{"compound": "ScSb", "space_group": "No. 194", "system": "neutral Sb interstitial, 32-atom cell", "method": "DFT (r2SCAN)", "maximum atomic displacement in the host lattice [Å]": 0.423}